Calculated properties

Compound, System, Method, Local magnetic moment in the atomic spheres of the Cl at 8.79 fs [μB], Local magnetic moment in the atomic spheres of the Cl at 19.29 fs [μB], Local magnetic moment in the atomic spheres of the Cl at 29.79 fs [μB], Local magnetic moment in the atomic spheres of the Cl at 41.79 fs [μB], Local magnetic moment in the atomic spheres of the Cl at 55.29 fs [μB]
"initially bare α-Al2O3(0001), then modified (added HCl: 0.7 per nm²)", "recoil ejection of Cl from the surface, individual trajectory of chlorine recoiling perpendicularly outward from the very top of the slab, initial kinetic energy 6.718 eV, 1 Cl–Al bond to the surface, 0 K, 1.37 nm² cell", r2SCAN molecular dynamics, 0.00, 0.00, 0.00, 0.00, 0.00